Simulation summary

Task: estimate the PBE result for a TiCoCu2(110) slab [Pmmm] (slab thickness = 8.7 Å) (remark: doubtful).
Answer: mean density of states in a window of roughly ±0.2 eV centred on E_F 1.014 states/eV per atom, largest on-site spin moment 0.421 μ_B and spin polarization near the Fermi level -20.04 %

Q: What does PBE+D3(BJ) give for CsRb3Au7Sn2 [R3m]?
A: The mean density of states in a window of roughly ±0.4 eV centred on E_F is 0.253 states/eV per atom.

Task: estimate the PET-OMat-S (machine-learned potential) result for VNbO4 [I-4m2].
Answer: atomic volume 12.9 Å³/atom

Q: What does rSCAN give for a NbWSi4(100) slab [C2/m] (slab thickness = 12.1 Å) (remark: doubtful: it includes the strain energy of another functional's geometry)?
A: The specific surface energy is 2.11 J/m².

Q: What does LDA give for a sheet of SnCuO2 [P4mm] (1 layer) (remark: doubtful)?
A: The mean density of states in a window of roughly ±0.2 eV centred on E_F is 0.258 states/eV per atom.

Q: What does PBE give for the (110) surface of HfTi2 [C2/m] (8.6 Å film) (remark: doubtful: it includes the strain energy of another functional's geometry)?
A: The specific surface energy is 1.92 J/m².

Task: estimate the rSCAN result for a sheet of WMoS4 (under +1% of biaxial strain in its plane).
Answer: valence band maximum below the vacuum level 6.08 eV

Q: What does PET-MAD-S 1.6 (machine-learned potential) give for ordered PbTe0.5Se0.5 [P4/mmm]?
A: The atomic volume is 32.5 Å³/atom.

Q: What does PBEsol+D3 give for the (100) surface of Ag3Sb [Pmmn] (4.9 Å film) (remark: doubtful: it includes the strain energy of another functional's geometry)?
A: The specific surface energy is 1.11 J/m².

Q: What does PBEsol give for Ti3AlO6 [R3]?
A: The atomic volume is 9.8 Å³/atom.

Q: What does MACE-MPA-0 (machine-learned potential) give for Ir2PdNiSiGe3 [Pm]?
A: The atomic volume is 15.1 Å³/atom.

Task: estimate the r2SCAN result for substitutional Tl on the Mg site (Tl_Mg) in ordered KMg0.5Zn0.5F3 [Fm-3m] (Tl doping level: 14.3%).
Answer: total magnetization of the cell 1 μ_B and largest on-site spin moment 0.195 μ_B

Task: estimate the PBEsol result for a neutral In-on-P antisite defect (In_P) (site 1 of 5) in ordered In0.8Ga0.2P [Cm] (relative to the pure elements, supercell of 30 atoms).
Answer: formation energy 2.73 eV

Q: What does r2SCAN give for a CuO(101) slab [P4_2/mmc] (slab thickness = 12.8 Å)?
A: The mean density of states in a window of roughly ±0.2 eV centred on E_F is 0.577 states/eV per atom.

Q: What does HSE06@PBE give for a 4H-SiC(10-10) slab (5.3-Å-thick slab passivated with hydrogen)?
A: The electron affinity (EA) is 1.52 eV.

Q: What does PBE0@PBE give for an ultrathin sheet of ordered GaTe0.5Se0.5 [P-3m1] (3-layer) (remark: doubtful)?
A: The electron affinity (EA) is 3.41 eV.

Q: What does PBE+D3(BJ) give for an ultrathin sheet of HfPt2S6 [P-31m] (2-layer)?
A: The CBM effective mass is 1.00 m0.

Task: estimate the HSE06@PBE result for a (100)-oriented film of RbGaF4 (about 7 Å thick, orientation given in the ordered crystal's axes, with chlorine in place of the outermost fluorine).
Answer: electron affinity (EA) 2.39 eV

Q: What does PBE give for a neutral Bi-on-Tl antisite defect (Bi_Tl) in TlBiSe2 [R-3m] (28 atoms per supercell)?
A: The calculated width of the largest electronic gap close to E_F is 0.249 eV and the calculated energy gap between occupied and unoccupied states is 0.000 eV.

Q: What does rev-vdW-DF2 give for substitutional Te on the I site (Te_I) in InI [Cmcm] (on 1 of 12 sublattice sites)?
A: The ΔE_sub is 1.59 eV.

Q: What does PBEsol give for SrPtIn2 [Cmcm] (remark: doubtful: it includes the strain energy of another functional's geometry)?
A: The heat of formation is -0.70 eV/atom.

Q: What does PBE give for Ti2WSi6 [C222]?
A: The mean density of states in a window of roughly ±0.4 eV centred on E_F is 0.299 states/eV per atom.

Q: What does WC give for an ordered Hf0.5Ti0.5Si(010) slab [P2_1/m] (slab thickness = 5.6 Å)?
A: The electron work function is 3.81 eV.

Q: What does HSE03 give for an ordered SnSe0.5Te0.5(11-20) slab [R-3m] (slab thickness = 8.8 Å)?
A: The calculated band gap is 0.98 eV.